Simulation summary

When Ge1 S4 Sr2 (P2₁/m, #11) is calculated with r²SCAN+D3(BJ) (remark: doubtful: it includes the strain energy of another functional's geometry), the ΔEf is -1.7 eV/atom.